Simulation summary

r2SCAN+rVV10 gives MgPdTe (space group F-43m) a modulus of rigidity of 25 GPa and a Young's modulus E of 68 GPa.
DFT (r2SCAN) predicts that LiMnPt (space group P4/mmm) has a modulus of rigidity of 41 GPa and a Young's modulus E of 106 GPa.
r2SCAN+rVV10 gives AsTi (space group Fm-3m) a modulus of rigidity of 74 GPa and a Young's modulus E of 185 GPa.
DFT (r2SCAN) gives Ga3MoO6 (space group Ia-3) a modulus of rigidity of 75 GPa and a Young's modulus E of 201 GPa.
DFT (r2SCAN) gives CoPd11Si6 (space group Amm2) a modulus of rigidity of 49 GPa and a Young's modulus E of 136 GPa.
DFT (r2SCAN) gives 2H-BaMnO3 (space group P63/mmc) a modulus of rigidity of 29 GPa and a Young's modulus E of 79 GPa.
DFT (r2SCAN) gives I8Li6Mg (space group Fm-3m) a modulus of rigidity of 12 GPa and a Young's modulus E of 30 GPa.
DFT (r2SCAN) gives InIr2Y (space group Fm-3m) a modulus of rigidity of 68 GPa and a Young's modulus E of 180 GPa.
r2SCAN+U predicts that Na2CrTcO6 (space group P21/c) has a modulus of rigidity of 96 GPa and a Young's modulus E of 234 GPa.
DFT (r2SCAN) predicts that Co3NiSb4 (space group P-3m1) has a modulus of rigidity of 70 GPa and a Young's modulus E of 175 GPa.
DFT (r2SCAN) predicts that linnaeite (Co3S4) has a modulus of rigidity of 65 GPa and a Young's modulus E of 162 GPa.
DFT (r2SCAN) predicts that Al2O8SiZn3 (space group C2/m) has a modulus of rigidity of 96 GPa and a Young's modulus E of 249 GPa.
DFT (r2SCAN) gives AlMg2NbO6 (space group R3) a modulus of rigidity of 92 GPa and a Young's modulus E of 234 GPa.
DFT (r2SCAN) gives Ga3Pd4Y (space group R3) a modulus of rigidity of 33 GPa and a Young's modulus E of 92 GPa.
r2SCAN+rVV10 predicts that AgCaLuTe3 (space group R3m) has a modulus of rigidity of 16 GPa and a Young's modulus E of 42 GPa.
r2SCAN+U predicts that Cu2O7Pb2 (space group Fd-3m) has a modulus of rigidity of 75 GPa and a Young's modulus E of 196 GPa.